We ran HSE06+SOC on the CdMgTe (Cd content 37.5%)–HgMgTe (Hg content 62.5%) heterointerface, pseudomorphic on CdTe(001) and found that its electron barrier from the first layer into the second is -0.971 eV, its hole barrier from the first layer into the second is -0.480 eV, its calculated first layer's gap is 2.219 eV and its calculated second layer's gap is 0.767 eV.